A surface Hf atom (bonded to 6 O, and to Cl of the adsorbate; 1.1 Å below the adsorbate-free surface's top heavy atom; one of 2 alike) beside reacted AlCl3 (split into AlCl2 (on Hf and O) and Cl (on Hf)) on (001)-oriented monoclinic HfO2 after surface hydroxylation (7.6 × 10¹⁴ OH/cm² in bridging sites) (at a coverage of 0.95/nm²) was studied in r2SCAN ΔSCF on r2SCAN+rVV10 geometries (remark: its lab check passed, but had no case like this; other products may be lower; less sure for a transition metal in a compound), where its ΔEB(Hf 4f7/2) relative to the substrate line equals -0.04 eV, its initial-state term of ΔEB(Hf 4f7/2) relative to the substrate line equals -0.18 eV and its Hf 4f7/2 XPS shift due to final-state effects, measured from the substrate's own peak equals 0.14 eV.